1. CoTaSe2 (P21/c): r2SCAN+rVV10 maximum ρλ over the transport axes 554 ×10⁻¹⁶ Ω m²
2. Nb2RuPd (P4/mmm): r²SCAN maximum ρλ over the transport axes 19.8 ×10⁻¹⁶ Ω m²